Computed values

Task: estimate the r²SCAN result for diffusion of interstitial Cl in NiSi [Pnma] (in its equilibrium configuration Cl kicks out a host Si atom and occupies its site) (remark: not checked against measurements; the small cell strains the interstitial, raising its energy; the small cell strains the saddle, raising its energy; an unconverged hop may be higher; a lower path may have been missed; reaching this path from the most stable site may cost more).
Answer: migration energy Em along [100] excluding zero-point energy 1.65 eV and zero-point-corrected activation energy for migration in the [100] direction 1.67 eV